First-principles data

Calculations on a Ga atom (bonded to 4 O; 2.76 Å from the defect) at interstitial H (charge -1; as H on metal; nearest metals Ga at 1.8 Å, In at 1.9 Å, Ga at 2.8 Å, Ga at 3.0 Å and Zn at 3.2 Å) in amorphous multicomponent oxide with In, Ga and Zn cations in a mole ratio of 1:4:1 with DFT-r2SCAN (remark: such values missed their lab check; a learned potential made the glass; usually not the lowest form at this charge) yield a quadrupole coupling C_Q of ⁷¹Ga of 13.3 MHz and a field-gradient asymmetry η of 0.82. With DFT-r2SCAN, we obtain for a Ga atom (bonded to 4 O; 2.95 Å from the defect) at interstitial H (charge -1; as H on metal; nearest metals Ga at 1.6 Å, Ga at 1.7 Å, Ga at 2.8 Å, Ga at 3.0 Å and Ga at 3.1 Å) in amorphous Ga-Zn oxide (Ga:Zn = 5:1) (remark: such values missed their lab check; a learned potential made the glass; usually not the lowest form at this charge; the sign means little, as η is near 1) a quadrupole coupling C_Q of ⁷¹Ga of -10.0 MHz and a field-gradient asymmetry η of 0.96.